Computed values

## Zr3S4Se2 (Cm, monoclinic)
PBE0 results
calculated direct band gap: 2.252 eV

## ZnAlSbTe (R3m, rhombohedral), +2% uniaxial strain along [1-100], other dimensions held
r2SCAN results
calculated direct band gap: 1.491 eV

## CdAlPSe (R3m, rhombohedral), on the lattice of ZnAlPSe
M05 results
calculated direct band gap: 4.153 eV

## KTlSeS (Ima2, orthorhombic), +1.5% uniaxial strain along [010]
HSE06 results
calculated direct band gap: 2.124 eV

## zirconium germanate (ZrGeO4) (Cmmm, orthorhombic), +1.6% biaxial strain in the (010) plane
AM05 results
calculated direct band gap: 1.154 eV

## TiNiGe (titanium nickel germanide) (Pnma, orthorhombic), +1% uniaxial strain along [010]
HSE12s results
remark: doubtful: the gap is so narrow that the bands may be crossed or inverted
calculated direct band gap: 0.361 eV

## lutetium tantalate (LuTaO4) (P2/c, monoclinic), +1.6% uniaxial strain along [010]
r2SCAN results
calculated direct band gap: 4.980 eV

## Ge3S2Te (P-3m1, trigonal)
MN12-SX results
calculated direct band gap: 1.259 eV

## AlBN2 (Pc, monoclinic)
HSE06 results
calculated direct band gap: 4.471 eV

## MgAl2Se4 (magnesium aluminum selenide) (P-42m, tetragonal)
HISS results
calculated direct band gap: 3.659 eV

## GaAl2As2Sb (Imm2)
HSE06 results
calculated direct band gap: 1.719 eV

## Ca2MgF6 (calcium magnesium fluoride) (I4/mmm, tetragonal)
HISS results
calculated direct band gap: 9.970 eV